First-principles data

r²SCAN gives Ba3Ag8Zn3 [Immm] an Ag–Zn nearest-neighbor distance of 2.65 angstrom and a Ba–Ag nearest-neighbor distance of 3.32 angstrom.
r²SCAN+U gives Al1 Cu1 F6 Ni1 [P-31c] an EFG tensor eigenvalue Vzz for F of -7.77 ×10²¹ V/m² and a ηQ(F) of 0.28.
r²SCAN+rVV10 gives ordered Mg0.25Zn0.75Te [I-42m] a mean Bader basin volume V_Bader of Mg of 7.5 Å^3, a mean Bader basin volume V_Bader of Zn of 17.0 Å^3 and a mean Bader basin volume V_Bader of Te of 44.2 Å^3.
r²SCAN+rVV10 predicts that Br6 Eu1 Fr2 Li1 [Fm-3m] has a calculated lowest direct bandgap of 0.23 eV and a calculated band gap with SOC of 0.15 eV.
r²SCAN gives Al2 Au2 Sr1 [I4/mmm] an EFG tensor eigenvalue Vzz for Sr of 3.87 ×10²¹ V/m², a ηQ(Sr) of 0.00, an abs(CQ) for Sr of 28.6 MHz, a maximum strontium nuclear quadrupole resonance (NQR) frequency of 4.76 MHz, an EFG tensor eigenvalue Vzz for Al of -0.58 ×10²¹ V/m² and a ηQ(Al) of 0.00.
r²SCAN+U predicts that Ca1 Fe1 Nb1 O7 Zr1 [Cc] has an electron effective mass along [010] of 45 mₑ.
r²SCAN predicts that Ag2Zn2Mo3O12 [P1] has an Ag 4d orbital occupancy per atom of 9.8, a silver 4d band centre (filled states only, valence band top at zero) of -1.81 eV, a Zn 3d orbital occupancy per atom of 9.9, a zinc 3d band centre (filled states only, valence band top at zero) of -5.01 eV, a Mo 4d orbital occupancy per atom of 3.4 and a molybdenum 4d band centre (filled states only, valence band top at zero) of -5.04 eV.
r²SCAN gives Mn2Au3 [C2/m] a Mn 3d contribution to N(EF) in states per eV per Mn atom of 0.28 and an Au 5d contribution to N(EF) in states per eV per Au atom of 0.044.
HSE predicts that Cu1 K4 O2 Rb1 Se1 [P4/mmm] has a calculated lowest direct bandgap of 2.65 eV and a calculated band gap with SOC of 2.57 eV.
r²SCAN+rVV10 gives C12H20N10O6Zn [P-1] a mean Bader effective charge QB of Zn of 1.42 e, a mean Bader effective charge QB of C of 0.35 e, a mean Bader effective charge QB of O of -1.28 e, a mean Bader effective charge QB of N of -0.63 e and a mean Bader effective charge QB of H of 0.42 e.
r²SCAN gives Ge4 K1 Pt4 [I422] a K 3p orbital occupancy per atom of 6.0, an occupied K 3p band center relative to the Fermi level of -14.61 eV, a Pt 5d orbital occupancy per atom of 9.0, an occupied Pt 5d band center relative to the Fermi level of -3.83 eV, a Ge 4s orbital occupancy per atom of 1.5 and an occupied Ge 4s band center relative to the Fermi level of -9.40 eV.
r²SCAN+rVV10 gives Br8 Ge1 K3 Tl3 [R-3m] an in-plane (ab) hole effective mass of 5.2 mₑ and a hole effective mass along the c axis of 18 mₑ.